DFT results

amorphous Si3N4 with 4.3 NH2 and 4.3 NH per nm², carrying the product of N-H* + Ru(EtCp)(NC4H4) → N-Ru(EtCp)* + pyrrole, H2 adsorbed, 1.16 nm² cell; transition-state theory on rev-vdW-DF2//r²SCAN+rVV10 (remark: not checked against measurements; one patch of a glass that a learned potential made; the precursor's own reaction is doubtful; the slab has a lower form); k$_B$ T² d ln k$_{des}$/dT for molecular desorption at 250 °C 0.01 eV; log10(k$_{des}$/s⁻¹) for molecular desorption at 150 °C 12.7; log10(k$_{des}$/s⁻¹) for molecular desorption at 250 °C 12.8; log10(k$_{des}$/s⁻¹) for molecular desorption at 350 °C 12.8; log10(k$_{des}$/s⁻¹) for molecular desorption at 450 °C 12.8
bare TiN(100) surface, MoCl5 adsorbed on a full inhibitor layer of isopropanol (bound by iPrOH → C3H7O* + ½ H2; 5.0 per nm²), 1.78 nm² cell; transition-state theory on r²SCAN+rVV10 (remark: not checked against measurements; each molecule is taken to wait as the bound ion; the adsorbed precursor is ionized, so this holds only at about one per cell; with estimated vibrations); k$_B$ T² d ln k$_{des}$/dT for molecular desorption at 400 °C 2.00 eV; lg(A/s⁻¹) for desorption of the undissociated molecule, T = 400 °C 16.8; log10(k$_{des}$/s⁻¹) for molecular desorption at 250 °C -2.5; log10(k$_{des}$/s⁻¹) for molecular desorption at 400 °C 1.9; log10(k$_{des}$/s⁻¹) for molecular desorption at 550 °C 4.6
W(110) (clean surface), bis(acetylacetonato)dioxomolybdenum adsorbed on a full inhibitor layer of (dimethylamino)trimethylsilane (bound by SiMe3(NMe2) → SiC5H14N* + ½ H2; 2.0 per nm²), less one molecule per cell,, 1.48 nm² cell; transition-state theory on r²SCAN+rVV10 (remark: not checked against measurements; with estimated vibrations); k$_B$ T² d ln k$_{des}$/dT for molecular desorption at 250 °C 5.75 eV; lg(A/s⁻¹) for desorption of the undissociated molecule, T = 250 °C 22.9; log10(k$_{des}$/s⁻¹) for molecular desorption at 150 °C -45.6; log10(k$_{des}$/s⁻¹) for molecular desorption at 250 °C -32.5; log10(k$_{des}$/s⁻¹) for molecular desorption at 350 °C -23.6
amorphous SiO$_2$ surface with an OH density of 4.1 nm⁻², dicarbonyl(methylcyclopentadienyl)(nitrosyl)molybdenum adsorbed on a full inhibitor layer of bis(dimethylamino)dimethylsilane (bound by SiMe2(NMe2)2 + H* → SiC4H12N* + C2H7N; 2.1 per nm²), 1.45 nm² cell; transition-state theory on HSE06-D3(BJ)//r²SCAN+rVV10 (remark: not checked against measurements; one patch of a glass that a learned potential made; the slab has a lower form; with estimated vibrations); k$_B$ T² d ln k$_{des}$/dT for molecular desorption at 250 °C 0.71 eV; log10(k$_{des}$/s⁻¹) for molecular desorption at 150 °C 9.4; log10(k$_{des}$/s⁻¹) for molecular desorption at 250 °C 11.1; log10(k$_{des}$/s⁻¹) for molecular desorption at 350 °C 12.2